| Formula | Case | Theory | Remark | Energy change on moving Ba out of the middle of the film, negative if favorable [eV per Ba] |
|---|---|---|---|---|
| free-standing (100) slab of polar orthorhombic (Pca21) Hf₀.₅Zr₀.₅O₂ with 6 cation layers | polar along c, Hf and Zr alternating plane by plane, 1×2 supercell, clean, 1 Ba replacing Hf and 1 missing O per 51 Å² cell, dopants placed in the surface cation layer of the face that had the lower vacuum level prior to doping | PBEsol on r2SCAN+rVV10 geometries | the same calculation in r2SCAN+rVV10 missed its lab check | -2.573 |